First-principles data

Q: What does PET-OMat-S (machine-learned potential) give for Cs2LaBiSe4 (P2/m, no. 10)?
A: The bulk elastic modulus is 30 GPa.